Q: What does PBE give for Cs3SF (Pm-3m, #221)?
A: The maximum phonon frequency at Γ (simulation cell) is 220.3 cm^-1.